We ran mBEEF on BaSr3Mg2As3P [Cm] and found that its mixing enthalpy with respect to Cm BaSr3Mg2As4 and Cm BaSr3Mg2P4 is -2.842 meV/atom.